Computed values

[HSE06 hybrid DFT] NTi2Zn, (10-10) surface slab, about 13 Å thick, with zirconium in place of the outermost titanium: density of states within about 0.2 eV of the Fermi level = 0.364 states/eV per atom
[HSE06 hybrid DFT] C3MoNTi3(11-20) surface in R3m, thickness t = 7.6 Å: density of states within about 0.2 eV of the Fermi level = 0.256 states/eV per atom
[r2SCAN meta-GGA] Cr2V3W3(0 1 0) surface in Immm, thickness t = 10.7 Å: density of states within about 0.2 eV of the Fermi level = 0.759 states/eV per atom
[DFT (PBEsol)] PtAg8 in I4/mmm: lowest optical phonon at the zone centre (negative if imaginary) = 94.79 cm⁻¹
[r2SCAN meta-GGA] Co3IrNb2 in R-3m: lattice constant a = 4.758 Å, lattice constant c = 12.21 Å, density = 11.54 g/cm³, mean distance to the nearest neighbour = 2.527 Å, mean distance from Ir to its 6 nearest neighbours = 2.455 Å
[r²SCAN+D3(BJ)] I6Li2Te in R-3: formation energy = -0.96 eV/atom
[r²SCAN+D3(BJ)] S2Si in P21/c, tin atom occupying a silicon lattice site (SnSi), 1 of 12 replaced: lattice constant a = 6.213 Å, lattice constant b = 7.877 Å, lattice constant c = 5.888 Å, mean distance from the doped site to its 4 nearest neighbours = 2.398 Å, change in volume per atom = 2.245 %
[r2SCAN meta-GGA] F4O2Rb2Te, (110) surface slab, film thickness ca. 10 Å, Miller–Bravais indices {10-10} in the hexagonal parent, Tl substitution at the outermost Rb positions: ionization potential = 6.74 eV
[DFT (PBEsol)] La2CoMnO6 in P21/c, (010) surface, 5.4 Å film: surface energy = 1.15 J/m2
[r2SCAN meta-GGA] As2BaLi2 in I4/mmm, calcium atom occupying a lithium lattice site (CaLi), 1 of 18 replaced: lattice constant a = 4.561 Å, lattice constant c = 10.85 Å, mean distance from the doped site to its 4 nearest neighbours = 2.805 Å, change in volume per atom = 2.343 %
[r2SCAN meta-GGA] In7P6Sb in Cm, Pb substituting for In (site 5 of 7), 1 in 21 (remark: doubtful): net spin moment of the cell = 0.250 μB, largest spin moment on one atom = 0.049 μB
[SCAN+rVV10] CrIr2Rh in I-4m2, neutral rhodium vacancy (VRh), 32-atom simulation cell, with respect to the elemental phases (remark: doubtful: it includes the strain energy of another functional's geometry): formation energy = 3.08 eV
[r2SCAN meta-GGA] Cu3Sn in P63/mmc, (0001) surface, 6.4 Å film: density of states within about 0.2 eV of the Fermi level = 0.386 states/eV per atom
[r2SCAN meta-GGA] MoRh2Ti6W3 in I4mm: formation energy = -0.30 eV/atom
[DFT-LDA] AgIn2Ni2(11-20) surface in P3m1, thickness t = 4.3 Å (remark: doubtful: it includes the strain energy of another functional's geometry): surface energy = 1.26 J/m2
[HSE06 hybrid DFT] GeSi6Sn in Amm2, indium atom occupying a germanium lattice site (InGe), 1 of 4 replaced (remark: doubtful): substitution energy = 0.98 eV